Simulation summary

| Formula | Symmetry | System | measured | Theory | Remark | Result |
|---|---|---|---|---|---|---|
| WMoSeSTe2 | P3m1 | - | - | rev-vdW-DF2 | - | lattice parameter a 3.383 Å; c lattice constant 13.31 Å |
| portlandite (CaH₂O₂) | - | two-dimensional structure, 3-layer stack | - | PBE+D3(BJ) | - | energy of cleavage 0.51 J/m2 |
| Pb₂ZrNbO₆ | Fm-3m, cubic | - | - | DFT (r2SCAN) | - | ΔHf -2.45 eV/atom |
| hexagonal lithium phosphide(10-10) surface | P6₃/mmc, hexagonal | 14.6 Å thick | - | DFT (PBE) | - | electron affinity 3.49 eV |
| ordered Mg₀.₅Zn₀.₅O | P-4m2, tetragonal | - | Mg0.5Zn0.5O (alloy): band gap 4.5 eV (film, metastable solid solution) | WC | - | calculated band gap 1.95 eV |
| GaAl4N5 | R3m | O substituting for N (site 1 of 5), 20% O | - | DFT (PBE) | doubtful | net spin magnetization integrated over the cell 0.000 μB; highest spin moment of any atom 0.000 μB |
| InGaSe3 | R3m | - | - | PET-OMat-S+D3(BJ) (machine-learned potential) | - | G_VRH 17.70 GPa; Young's modulus E in the Hill approximation 45.91 GPa; c11 88.37 GPa; c12 32.59 GPa; c13 16.46 GPa; c33 50.17 GPa |
| wurtzite gallium antimonide(10-10) surface | - | 7.5 Å thick | GaSb (F-43m): electron affinity 4.06 eV (approximate value) | DFT (PBEsol) | - | electron affinity 4.09 eV |